First-principles data

LDA gives B11 TiAg (at 6 gigapascals) a calculated energy gap of 0.00 eV.

HSE06 gives Sn3Sb4 (P63/m) (at 1.5 gigapascals) a calculated energy gap of 0.00 eV.

GLLB-SC gives HfZrTi2O8 (Pm) a calculated energy gap of 5.95 eV.

PBEsol gives SnHfSiO6 (P2) a calculated energy gap of 3.58 eV.

PBEsol predicts that MnCo3PbGa3 (R3) (biaxial ε_∥ = +2%, (0001) plane) has a calculated energy gap of 0.00 eV.

HSE06@PBE gives Na3AgO (Pm-3m) (-2.4% biaxial strain in the (001) plane, other dimensions held) a calculated energy gap of 0.42 eV.

HSE06@PBE gives Pb2ZrSnO6 (Pmm2) (biaxial ε_∥ = +3.6%, (010) plane) a calculated energy gap of 3.31 eV.

HSE06@PBE gives Ge2N2O (Imm2) a calculated energy gap of 4.12 eV.